Calculated properties

LaMnGa3 [P4/nmm] / DFT-r2SCAN / volume 20.2 Å³/atom
monoclinic Ca2CoSiO6 [P21/c, monoclinic] / r²SCAN+U / volume 9.7 Å³/atom